First-principles data

Calculations on NbPd2Al3 (space group P4/mmm) with GGA-PBEsol yield a C33 of 184.2 GPa, a C44 of 102.2 GPa, a Voigt-Reuss-Hill Poisson ratio ν_VRH of 0.339, an aggregate compressional wave velocity VP of 5.824 km/s, a transverse elastic wave velocity in the polycrystal of 2.875 km/s and a Debye temperature from elastic constants of 391.0 K.